DFT results

| crystal | symmetry | case | method | cell volume per atom [Å³ per atom] |
|---|---|---|---|---|
| HfTiO4 | Pmma | 2 + 2 superlattice | GGA-PBEsol | 12.6 |